Calculated properties

Compound, Space group, Functional, Result
La4RhSi, C2/c, r2SCAN, Im ε_inter at ħω = 0.5 eV 70; Im ε_inter at ħω = 0.75 eV 54; Im ε_inter at ħω = 1 eV 39; Im ε_inter at ħω = 1.25 eV 27; Im ε_inter at ħω = 1.5 eV 25; Im ε_inter at ħω = 2 eV 21
Rb2MnGeI6, P1, r²SCAN+U+rVV10, V/N 42 Å³ per atom